* elementary step CH3C(CH)OH* + * → CH3C(CH)O* + H* on Ir(100): harmonic transition-state theory on optB88-vdW//rev-vdW-DF2 (remark: the same calculation in rev-vdW-DF2 missed its lab check on barriers) log10(k_f/s⁻¹) at 200 °C 10.2, log10(k_f/s⁻¹) at 300 °C 10.8, log10(k_f/s⁻¹) at 400 °C 11.2, log10 of the backward rate constant in site⁻¹ s⁻¹ at 300 °C and unit coverages 3.3
* CCHCCCHCHCC(a) → CHCCCHCHCC(a) + C(a) on the rhodium (100) surface: harmonic transition-state theory on RPBE//rev-vdW-DF2 (remark: close to its periodic image, so may depend on the cell's size) log10(k_f/s⁻¹) at 200 °C -0.7, log10(k_f/s⁻¹) at 300 °C 1.6, log10(k_f/s⁻¹) at 400 °C 3.3, log10 of the backward rate constant in site⁻¹ s⁻¹ at 300 °C and unit coverages -1.7
* the reaction H2O2* → 2 OH* on Mo(110) precovered with 10.7 O per nm², 1.12 nm² cell: harmonic transition-state theory on rev-vdW-DF2 (remark: this method missed its lab check on clean surfaces' barriers; an adsorbed state may be short-lived; the layer has a lower arrangement that the search missed; no saddle, as the path falls straight to the products) log10(k_f/s⁻¹) at 200 °C 13.0, log10(k_f/s⁻¹) at 300 °C 13.1, log10(k_f/s⁻¹) at 400 °C 13.1